* V3Ru4Ga in Pmmm: r2SCAN magnetic polarization J 0.15 T, spin polarization at EF 68 %